compound, system, functional, remark, log10 of the forward rate coefficient in s⁻¹ at 200 °C, log10 of the forward rate coefficient in s⁻¹ at 300 °C, log10 of the forward rate coefficient in s⁻¹ at 400 °C, "lg(k_rev/s⁻¹) at 300 °C, site-normalised, unit coverages"
the reaction cyclo[CH(O)CH2CH2CHCHCH]* → chd* + O* on Ru(0001), "chd: 1,3-cyclohexadiene", harmonic transition-state theory on r2SCAN+rVV10//rev-vdW-DF2, the same calculation in rev-vdW-DF2 missed its lab check on barriers, 6.4, 7.7, 8.6, -1.8